DFT results

With DFT-r2SCAN, we obtain for SnLa2S5 (space group No. 55) an electric field gradient Vzz at La of 6.66 ×10²¹ V/m², a quadrupole asymmetry parameter for lanthanum of 0.20, a magnitude of CQ(La) of 33.2 MHz, a position of the highest-frequency peak in the lanthanum NQR spectrum of 7.08 MHz, an electric field gradient Vzz at Sn of 4.27 ×10²¹ V/m² and a quadrupole asymmetry parameter for tin of 0.55.